Simulation summary

Cu(OH)Br in P-1 / r²SCAN+rVV10 / average volume per atom 14.8 Å³/atom
SiP2N4S in P21 / r²SCAN / average volume per atom 13.1 Å³/atom
Ti2VGa in P4/mmm / r²SCAN / average volume per atom 15.6 Å³/atom
NaLi2B3C3 in Pnma / r²SCAN / average volume per atom 8.3 Å³/atom